Calculated properties

formula, symmetry, system, functional, remark, result
Ti2IrGe2, C2/m, "(001) surface, 8.4 Å film", HSE, -, work function φ 4.04 eV
CBiO3, "R-3m, rhombohedral", "ultrathin sheet, 1L nanosheet", LDA, -, ionization energy 5.86 eV
Sc5Fe2Cu, "Fmmm, orthorhombic", "Cu-site Au, sublattice concentration 1/4", TM, doubtful: it includes the strain energy of another functional's geometry, substitution energy -1.40 eV
Nb3Se4 (0001) surface, "P6_3/m, hexagonal", film thickness 8.6 Å, HSE, -, mean density of states in a window of roughly ±0.2 eV centred on E_F 0.403 states/eV per atom
YMn2PN, Cmcm, -, SOGGA, -, net magnetization 0.66 μ_B/atom
LaBiO2IBr, "Imm2, orthorhombic", -, vdW-DF-C09, doubtful: it includes the strain energy of another functional's geometry, formation energy per atom -2.29 eV per atom
SrBeSbH, P3m1, "neutral Be interstitial, 72-atom cell", GGA-PBEsol, doubtful, net magnetic moment of the simulation cell (spin only) 0.250 μB; highest spin moment of any atom 0.030 μB
Sc4C3, "I-43d, cubic", "C-site As, sublattice concentration 1/12", r²SCAN, -, unit-cell parameter a 7.319 Å; avg. dopant–NN distance (4 neighbors) 2.525 Å; volume change per atom 4.841 %
Ca3STe2 (11-20) surface, "P-3m1, trigonal", film thickness 8.6 Å, SCAN+rVV10, -, ionization energy 4.70 eV
Al7P4SbAs2, "P1, triclinic", -, PET-MAD-S 1.6 (machine-learned potential), -, aggregate compressional wave velocity V_P 6.365 km s⁻¹; isotropic aggregate V_S 3.671 km s⁻¹; Debye temperature from elastic constants 430.9 K
Rh2In9 (001) surface, "P2_1/c, monoclinic", film thickness 9.7 Å, r²SCAN, -, surface energy 0.82 J m⁻²
Mn5Co, "P-62m, hexagonal", -, GGA-PBEsol, -, average volume per atom 10.2 A^3/atom
wurtzite InSb, P63mc, "Te substituting for In, 12.5% Te", HSE, -, calculated E_LUMO − E_HOMO 0.000 eV
Ga4Si2SeS, "I-4, tetragonal", -, PET-OMat-S (machine-learned potential), -, formation energy per atom -0.26 eV per atom
CaBi2S4, "R-3m, rhombohedral", -, SevenNet-0+D3(BJ) (machine-learned potential), -, lowest Γ-point phonon frequency excluding acoustic modes (imaginary reported as negative) 30.00 1/cm
GaSF, "Pnnm, orthorhombic", "ultrathin sheet, 3L", PBEsol+D3, -, calculated E_g 3.39 eV